Calculated properties

Ag2 Bi1 Cl6 In1 (R3, No. 146), at the lattice parameters of Na$_{2}$InBiCl$_{6}$ | r2SCAN meta-GGA | static k value 21.7
Hf1 Sc1 Zn4 (P4/mmm, No. 123) | HSE06 hybrid DFT | wavenumber of the lowest-lying optical phonon at the Brillouin zone centre (negative if imaginary) 84.31 1/cm
Ag1 Ba1 In1 Zn1 (R3m, No. 160) | HSE06 hybrid DFT | wavenumber of the lowest-lying optical phonon at the Brillouin zone centre (negative if imaginary) 57.09 1/cm
Ca2 In1 Sn1 (P4/mmm, No. 123) | r2SCAN meta-GGA | electronic density of states near the Fermi level (within about 0.2 eV) 0.323 states/eV per atom
Hf1 Li2 Zn3 (P4/mmm, No. 123) | r2SCAN meta-GGA | volume per atom 15.4 A^3/atom
Al6 Ta1 V1 (P4/mmm, No. 123) | HISS (remark: doubtful: the average over energy may be far from the value at the Fermi level itself, and can even change the other way) | electronic density of states near the Fermi level (within about 0.2 eV) 0.052 states/eV per atom
W2TaB2 (P4/mbm) | r2SCAN meta-GGA | heat of formation -0.39 eV/atom
Dy1 Mn2 Si2 (I4/mmm, No. 139) | PBEsol+SOC | magnetic moment 1.62 μ_B/atom; vs expt.: saturation moment per atom = 1.31 μB (ThCr2Si2 type, powder, 4.2 K, at 20 kOe, Faraday method)
Cr2In (I4/mmm) | vdW-DF3-opt1 (remark: without LO-TO splitting) | top zone-centre optical mode 353 1/cm
ordered In$_{0.75}$Al$_{0.25}$P$_{0.5}$Sb$_{0.5}$ (Pmm2, No. 25) | HSE12s | calculated minimum direct band gap 0.761 eV
Ti4AuIn3 (P4/mmm) | DFT (PBEsol) | electrical resistivity at 300 K 27.1 μΩ cm
silver aluminum diselenide (P3m1, No. 156), +1.5% [1$\bar{1}$00] uniaxial strain | r2SCAN meta-GGA | wavenumber of the lowest-lying optical phonon at the Brillouin zone centre (negative if imaginary) 39.74 1/cm